First-principles data

formula, system, functional, mean length of its Ti-N bonds to the surface (before the kick) [Å], Ti-Cl bond length within the group (before the kick) [Å], total Bader charge of the group (before the kick) [e], Bader charge of the kicked Ti (before the kick) [e], mean Bader charge of the N bonded to it (before the kick) [e]
pristine TiN(100) after an uptake of 2.8 Cl atoms nm⁻², "recoil ejection of TiCl from the surface, kick along the outward normal to the group TiCl as a whole, which has 5 Ti-N bonds to the surface and whose Ti lies 2.31 Å below the highest atom, 0.71 nm² cell at 0 K", r2SCAN, 2.16, 2.31, 1.24, 1.90, -1.70